Task: estimate the r2SCAN result for an O atom (bonded to 2 In and 1 Ga; 3.09 Å from the defect) at interstitial H (charge +1; as a hydroxyl; nearest metals Ga at 2.3 Å, In at 2.8 Å, In at 2.9 Å, In at 3.2 Å and In at 3.3 Å) in low-density a-InGaZnO$_{4}$ model with ρ = 5.53 g·cm⁻³ (remark: not checked against measurements; a learned potential made the glass; without the cell's charged background, about 0.2 eV higher per unit of positive charge; with the core hole its sign may differ).
Answer: initial-state O 1s binding-energy shift (relative to its element's mean in the defect-free film) -0.08 eV and initial-state O 1s binding-energy shift (relative to the same atom without the defect) 0.15 eV